DFT results

chalcopyrite As2GeZn | optB86b-vdW | ΔHf: -0.14 eV atom⁻¹ [lab value: formation enthalpy = -73.2 kJ/mol]